Calculated properties

Within GGA-PBEsol, LaFe2AsN in Cmcm is found to have a formation energy of -0.82 eV per atom.

Within HSE06, Heusler ScNi2Al (remark: doubtful: it includes the strain energy of another functional's geometry) is found to have a formation energy of -0.66 eV per atom.